Computed values

DFT (PBE) gives the tetragonal sodium tetrathiostannate (001) surface (P4̄2₁c) (14.0 Å film) an electron affinity of 3.85 eV.
PBE+D3(BJ) predicts that the rhombohedral Hg₄CdSeTe₄ (112̄0) surface (R3m) (4.6 Å film) has an electron affinity of 3.27 eV.
r²SCAN+rVV10 gives a nanosheet of tin(II) sulfide an electron affinity of 3.04 eV.
In experiments on HgTe (F-43m), the electron affinity is 5.5 eV. DFT-LDA predicts that the cubic mercuric telluride (110) surface (F4̄3m) (13.8 Å film) has an electron affinity of 4.78 eV.
HSE06@PBE gives the 3C-silicon carbide (110) surface (12.4 Å film, hydrogen-capped) an electron affinity of 2.91 eV.
DFT (PBE) predicts that the trigonal SiGe (112̄0) surface (P3̄m1) (7.9 Å film, hydrogen-capped) has an electron affinity of 3.33 eV.
DFT (PBEsol) predicts that the (110) surface of Sc4InN5 (I4/mmm) (9.0 Å film) has an electron affinity of 3.08 eV.
PBE0@PBE predicts that the trigonal GaAl₂PAs₂ (112̄0) surface (P3m1) (7.9 Å film) has an electron affinity of 3.67 eV.